DFT results

[PET-MAD-S 1.6 (machine-learned potential)] Zn2TiSnO6 [R3]: energy of mixing from ZnTiO3 and ZnSnO3 in the R3c structure = 13.13 meV/atom